Calculated properties

Crystal & Symmetry & Case & Theory & Remark & Result \\
\hline
In-Ga-Zn oxide (amorphous, 5:1:6 metal atomic ratio) & - & Zn atom (bonded to 4 O; 2.83 Å from the defect) at an O vacancy (charge 0; the missing O was bonded to 1 In and 2 Zn; nearest metals In at 1.3 Å, Zn at 1.7 Å, Zn at 2.7 Å, Zn at 2.8 Å and Zn at 3.2 Å) & r²SCAN & not checked against measurements; a learned potential made the glass; includes a lasting rearrangement of the glass; with the core hole its sign may differ & initial-state chemical shift of the Zn 1s binding energy from its mean in the defect-free film 0.02 eV; Zn 1s binding energy shift in the initial-state approximation, relative to the same atom without the defect -0.25 eV \\
(111) surface of silicon with one H atop every top-layer Si atom & - & etch step (*Si)SiI3 + I(g) → *Si• + SiI4(g) (I• breaking the last Si-Si back bond; once the site has reacted with 2 HI), cell area 1.15 nm² & r²SCAN+rVV10 & not checked against measurements; other bonds change too; the path was followed in a higher electronic state; without the halogen atom's spin-orbit coupling & reaction energy from the separated reactants to the adsorbed products, before desorption -2.02 eV \\
wurtzite AlN & P63mc & Cr on Al's site, charge -2, spin 5/2, about C3v symmetry, nucleus: N with 4 Al at 1.88 to 1.90 Å, 3.22 Å from the atom with the most spin & PBEsol on HSE06 geometries & - & ¹⁴N isotropic hyperfine coupling constant 2.06 MHz; axial part b of the ¹⁴N hyperfine interaction (A∥ = a_iso + 2b) 0.26 MHz; ¹⁴N quadrupole coupling constant e²qQ/h -0.12 MHz; spin density integrated over the atom's Voronoi cell 0.023 electrons \\
In-Ga-Zn oxide (amorphous, 2:3:1 metal atomic ratio) & - & In atom (bonded to 5 O; to 6 O without the defect; 2.83 Å from the defect) at an O vacancy with one H 3.4 Å away (charge -1; as H on metal; the missing O was bonded to 2 In, 1 Ga and 1 Zn; the metals nearest to the vacant site are In at 1.5 Å, In at 1.8 Å, In at 2.6 Å, In at 2.8 Å and Ga at 3.4 Å) & r²SCAN & such values missed their lab check, which had only other elements; a learned potential made the glass; metals trap two of the electrons, and in HSE06 such forms are almost never as stable as charge +1 & ¹¹⁵In quadrupolar coupling constant C_Q -220 MHz; asymmetry parameter of the nuclear quadrupole interaction 0.41 \\
chlorinated monoclinic HfO2(-111), with 9.2 Cl per nm² & - & reaction Hf* + 4 Cl* + 3 iPrOH(g) → Hf vacancy + HfCl(OiPr)3(g) + 3 HCl(g) at a top Hf atom (originally bonded to 4 O and 3 Cl), 1.31 nm² cell & ωB97M-V//r²SCAN+rVV10 & r2SCAN+rVV10 missed its lab check on which materials etch; includes the strain of a crowded layer; may include a rearrangement of the surface & ΔE_overall per atom removed 2.20 eV \\
β-Si3N4(0001) functionalized with NH2 at 6.0/nm² and NH at 6.0/nm² & - & band of the N-H stretch of hydrogen-bonded NH bonded to two Si (one mode per cell) at the reacting site after the step Ru(chd)(CO)3 → Ru(chd)(CO)2* + CO (chd = 1,3-cyclohexadiene), simulation cell of 1.5 nm² & rev-vdW-DF2 & the product may have lower forms & bond length averaged over the stretching bonds 1.023 Å \\
clean wurtzite ZnO(10-10) slab & - & ordered monolayer of the carboxylic acid C9H18O2 (R-COOH → RCOO* + H*, R = octyl, H* on a surface anion), 2.98 molecules/nm², 1 per cell & rev-vdW-DF2 & this kind of calculation missed its lab check; such tilts were far too large & chain tilt θt away from the perpendicular to the surface 56 degrees \\
oxygen interstitial (O_i) in a-In-Ga-Zn-O with In:Ga:Zn = 1:3:6 & - & site hosting a peroxo group at defect charge 0, each O bound to two Zn (1.96, 1.98 Å for one and 2.01, 2.07 Å for the other), Fermi level at the bottom of the conduction band, with respect to 1/2 O2 & r²SCAN & a learned potential made the glass; not checked against measurements, and a related check on crystals missed; a single hole may be bound too weakly; one site in one model & E_f (q = -1) -0.40 eV \\
an extra Ti atom in amorphous SiOₓ with x = 1.5 & - & mean over cells' lowest sites & HSE06 on r²SCAN geometries & not checked against measurements; the glass is a bond-switching model; inside a band & (3+/2+) thermodynamic transition level above the valence band edge -1.01 eV \\
a-InZnO (In:Zn = 1:5) & - & O atom (bonded to 4 Zn; 3.55 Å from the defect) at an O vacancy (charge 0; the missing O was bonded to 2 In and 2 Zn; nearest metals In at 1.7 Å, Zn at 1.9 Å, Zn at 2.1 Å, In at 2.9 Å and Zn at 3.2 Å) & r²SCAN & not checked against measurements; a learned potential made the glass; it may ionize in a larger cell; with the core hole its sign may differ & initial-state chemical shift of the O 1s binding energy from its mean in the defect-free film 0.19 eV; O 1s binding energy shift in the initial-state approximation, relative to the same atom without the defect 0.11 eV \\
clean C54 TiSi2(001) surface & - & Co atom (bonded to 5 C, and to Si of the surface; one of 2 alike) of intact adsorbed dicobalt hexacarbonyl tert-butylacetylene, areal coverage of 0.64 per square nanometer & r²SCAN+rVV10 & the thin slab distorts; the surface is metastable, as it has a lower form; partly dissociated, with a bond stretched by over 18% & Co-C bond length (min) 1.76 Å; largest bonded Co–C distance 2.03 Å; Co(adsorbate)-Si(surface) bond distance 2.36 Å; height along the surface normal, measured from the adsorbate-free slab's topmost heavy atom 2.1 Å \\
W & Im-3m & ordered alloy with La on 1 of 16 W sites, neutral W15La cell of symmetry Pm-3m, in tension along [100], other stresses relaxed & r²SCAN & - & true stress σ at a tensile strain of 15% 24.3 GPa \\
the aqueous cleavage of the Si-O bond of Si(CH3)2(OH)-OSi(OH)3 (a cluster model of a low-k organosilicate) by H3PO4 with H3O⁺ & - & 3 further explicit waters, etchant at 1 mol/L, its parts already together, associative path & PBE0-D3(BJ)/SMD//B3LYP-D4 & this method missed its lab check; the change with temperature is unreliable & log10(k_Eyring/s⁻¹) per bond at 80 °C with 1 mol/L pre-associated etchant -3.1; log10(k_Eyring/s⁻¹) per bond at 160 °C with 1 mol/L pre-associated etchant -2.1 \\
HfC & #225 & substitutional Co impurity at the Hf site & r²SCAN & not checked against measurements & defect formation energy of dissolved Co, chemical potentials fixed by bulk Co and bulk Hf 5.83 eV \\
(110)-oriented SrTiO3/CaTiO3 perovskite superlattice & - & alternating 2 and 2 cation layers, zero stress, space group P-1, pseudocubic axes with a ≤ b & LDA & the same calculation in r2SCAN+rVV10 missed its lab check; omits the quantum motion that keeps real SrTiO3 non-polar & frequency of the a-polarised soft phonon 98 1/cm; wavenumber of the soft transverse optical phonon polarised along b 93 1/cm; soft-mode wavenumber along c 61 1/cm; proportion of the ionic dielectric response along a arising from the soft phonon 0.52; soft-mode dielectric strength normalised to the sum over all polar phonons (E ∥ b) 0.69; soft-mode share of the c-axis lattice permittivity 0.67 \\
NH2/OH/NH-terminated amorphous Si2N2O (1.7, 3.4 and 3.4 groups/nm², respectively) & - & band of the antisymmetric Si-N stretch of NH bonded to two Si (mixed with the Si-N stretch of NH2 bonded to Si; 3 modes per cell), simulation cell of 1.2 nm² & rev-vdW-DF2 & one small patch, and a learned potential made the glass & bond length averaged over the stretching bonds 1.728 Å \\
Sn substituting for Zn near the a-Al2O3/a-InGaZn4O7 interface & - & 1.4 Å into the amorphous InGaZn4O7 from interface 2, at a site bonded to 4 O, Fermi level at the VBM of amorphous InGaZn4O7, against grey Sn and hcp Zn & HISS & one site in one model; includes a wider rearrangement of the stack; not converged with the cell's size; a hybrid's energy for a metal is a doubtful reference; not checked against measurements & E_f (q = +2) -4.20 eV \\
amorphous SiC:H dielectric whose H atomic fraction is 42% (represented by Si40C44H60) & - & reaction Si-Si + H2S → Si-SH + H-Si of one molecule with one Si-Si bond, at one 2.31 Å bond picked as typical, with the attacked Si bonded to 1 H, 2 C and 1 Si, and the leaving Si to 2 C and 2 Si at angles of 103°, 113° and 114° to the bond, in the product & r²SCAN+rVV10 & the glass is a bond-switching model & attacked silicon to leaving silicon distance 3.48 Å; distance between the attacked Si and the S of the molecule 2.11 Å; separation between the incoming molecule's S and the transferred H 3.00 Å; distance d(Si–H) between the leaving and transferred atoms 1.46 Å \\
amorphous InGaZnO4 of low density (5.53 g/cm³) & - & O atom (bonded to 1 In, 1 Ga and 1 Zn; 2.57 Å from the defect) at an O vacancy holding two H (charge 0; as two H on metals; the missing O was bonded to 3 In and 1 Ga; nearest metals Ga at 1.9 Å, In at 2.3 Å, In at 2.4 Å, In at 2.8 Å and Zn at 3.3 Å) & r²SCAN & such values missed their lab check; a learned potential made the glass; includes a lasting rearrangement of the glass & ¹⁷O quadrupolar coupling constant C_Q 4.88 MHz; asymmetry parameter of the nuclear quadrupole interaction 0.26 \\
cubic diamond (C) & - & nitrogen–vacancy centre, charge 0, spin 1/2, about Cs symmetry, nucleus: C with 4 C at 1.54 to 1.56 Å, 2.43 Å from the atom with the most spin, mean of 2 alike & PBEsol on HSE06 geometries & may be spin-contaminated & isotropic ¹³C hyperfine coupling constant 25.1 MHz; ¹³C anisotropic hyperfine parameter b (A∥ = a + 2b) 3.86 MHz; spin density integrated over the atom's Voronoi cell 0.030 electrons \\
In-Ga-Zn oxide (amorphous, 4:1:1 metal atomic ratio) & - & In atom (bonded to 6 O; 2.31 Å from the defect) at an O vacancy (charge +2; the missing O was bonded to 4 In; nearest metals In at 2.0 Å, In at 2.3 Å, In at 2.5 Å, In at 2.6 Å and In at 3.1 Å) & r²SCAN & such values missed their lab check, which had only other elements; a learned potential made the glass; includes a lasting rearrangement of the glass & ¹¹⁵In quadrupolar coupling constant C_Q 185 MHz; asymmetry parameter of the nuclear quadrupole interaction 0.43 \\
the reaction CH3OH* → CH3* + OH* on Mo(321) precovered with 1.2 PhEt per nm² & - & 1.67 nm² cell, PhEt: ethylbenzene & rev-vdW-DF2 & not checked against measurements & reaction energy with each species adsorbed separately -2.37 eV \\
the intermediate in the aqueous oxidation of the Si-C bond of Si(OH)2F-CH2SiH3 (a cluster model of SiC or SiCO) by H2O2 with F⁻ & - & 3 further explicit waters, etchant at 1 mol/L, its parts already together, multistep oxidation; at this point: adduct & ωB97M-V/SMD//B3LYP-D4 & - & Wiberg bond index (WBI) for the Si-C bond to the departing group 0.74; IAO-derived charge of the silicon center 1.82 e; IAO charge q(C) of the leaving atom -1.12 e \\
bixbyite In2O3 & - & substitutional Ir impurity at the In site, 6-fold O-coordinated In site, mean distance 2.18 Å, total magnetic moment 3 μB for q = +3 and 2 μB for q = +2 & HSE06 & such barriers missed their lab check, and real ones can be far lower & non-radiative electron-capture barrier by Marcus theory, starting from charge state +3 0.91 eV \\
zinc-blende CdTe & - & tellurium divacancy, charge 0, atom: Cd with 3 Te at 2.77 Å, 3.4 Å from the defect & r²SCAN ΔSCF & such values missed their lab check, which had only other elements & Cd 3d binding energy shift with respect to the pristine bulk 0.42 eV; Cd 3d BE shift due to initial-state effects, relative to the perfect lattice 0.37 eV; core-hole screening component of the cadmium 3d XPS chemical shift vs. the defect-free crystal 0.05 eV \\
Ge dangling bond (backed by two Si and one Ge) with B in place of the Ge near the interface of SiO2 on relaxed Si0.25Ge0.75(001) & - & Si0.25Ge0.75 side of interface 1, d = 1.4 Å & TASK & one site in one model; shallow levels aren't counted & equilibrium charge state with EF = E_VBM of Si0.25Ge0.75 0.00 e; stable charge state for the Fermi level at the Si0.25Ge0.75 conduction band minimum -1 e \\
AlAs & #216 & uniaxial tension along [111] superimposed on a constant hydrostatic tensile stress of 2 GPa, other stress components relaxed, stress and strain relative to the hydrostatic state & r²SCAN & not checked against measurements & theoretical tensile strength, taken at the first true-stress peak 12.8 GPa; critical engineering strain εc at peak tensile stress 15 % \\
baddeleyite (ZrO2) & - & substitutional Sr impurity at the Zr site, μ_tot(q = 0) = 0 μB, μ_tot(q = -1) = 1 μB, q = -1 in a metastable atomic configuration & HISS & one charge is never the lowest (negative U); the carrier changes its orbital on the way; one vibration describes it poorly; the host also self-traps holes; from an extrapolated curve; such barriers missed their lab check, and real ones can be far lower & hole capture barrier from Marcus theory (initial charge state -1) 0.17 eV \\
tetragonal (P42/nmc) Hf0.5Zr0.5O2 with Ta on 12.5% of the cation sites and N on 6.25% of the anion sites & - & stress-free, one quasi-random Hf14Zr14Ta4O60N4 cell & LDA & the same calculation in r2SCAN+rVV10 missed its lab check & ΔE relative to the polar Pca2_1 phase 50.5 meV per formula unit \\
amorphous SiO2 terminated by -OSi(CH₃)₃ at 2.1 nm⁻² and -OH at 2.1 nm⁻² & - & etch step (*O)3Si(OH) + HF(g) + HF(g) → (*O)2SiF(OH) + *OH + HF(g) (HF breaking the Si-O back bond, with a second HF as the proton's relay), initial d(Si-O) = 1.60, 1.61, 1.62, 1.65 Å at the reacting Si, 1.60 Å bond broken, cell area 1.45 nm² & HSE06-D3(BJ)//r²SCAN+rVV10 with a ωB97M-V cluster correction & r2SCAN+rVV10 missed its lab check on barriers; a higher saddle may lie on the way; one patch of a glass that a learned potential made; one site of one small amorphous model & activation barrier relative to the adsorbed reactants 1.52 eV; transition-state energy relative to the separated reactants 0.54 eV; reverse barrier from the adsorbed products 0.44 eV \\
In-Ga-Zn oxide (amorphous, 2:1:2 metal atomic ratio) & - & O atom (bonded to 1 In, 1 Ga and 1 Zn; 3.19 Å from the defect) at two interstitial H from a split H2 (charge 0; as one H on metal and a hydroxyl; the metals nearest to either H are In at 1.9 Å, Zn at 2.4 Å, Zn at 2.4 Å, Zn at 2.5 Å and Zn at 2.5 Å) & r²SCAN & not checked against measurements; a learned potential made the glass; with the core hole its sign may differ & initial-state chemical shift of the O 1s binding energy from its mean in the defect-free film -0.12 eV; O 1s binding energy shift in the initial-state approximation, relative to the same atom without the defect 0.02 eV \\
the reaction Ru(dmbd)(CO)3* → Ru(CH3C(CH)C(CH2)CH3)(CO)3* + H* on Ru(10-15) precovered with 1.2 dmbd per nm² & - & 1.69 nm² cell, dmbd: 2,3-dimethylbutadiene & r²SCAN+rVV10//rev-vdW-DF2 & the same calculation in rev-vdW-DF2 missed its lab check on clean surfaces' barriers & saddle-point energy with respect to the gaseous reactant -4.33 eV \\